First-principles data

Formula, Space group, Theory, Electron effective mass [m_e]
BaLaScHfO6, R3, r²SCAN, 0.75